First-principles data

tetragonal In2AlPSb2 (I-4m2) was studied in MACE-MPA-0 (machine-learned potential), where its shear modulus (Hill average) equals 22.43 GPa, its Young's modulus (Hill average) equals 58.76 GPa, its elastic constant C11 equals 87.35 GPa, its elastic constant C12 equals 24.49 GPa, its elastic constant C13 equals 41.91 GPa and its elastic constant C33 equals 71.79 GPa.
Within PET-OMat-S (machine-learned potential), tetragonal Ni5PdCu2 (I4/mmm) is found to have a shear modulus (Hill average) of 73.42 GPa, a Young's modulus (Hill average) of 194.0 GPa, an elastic constant C11 of 309.0 GPa, an elastic constant C12 of 83.40 GPa, an elastic constant C13 of 152.2 GPa and an elastic constant C33 of 237.1 GPa.